DFT results

| formula | space group | functional | remark | mixing energy relative to Cs2GeF2Cl4 and Cs2GeF2Br4 in the I4/mmm structure [meV atom⁻¹] |
|---|---|---|---|---|
| Cs2GeF2Br3Cl | Fmm2 | DFT (PBEsol) | doubtful: the cell and its end members may not have kept one structure | 2.054 |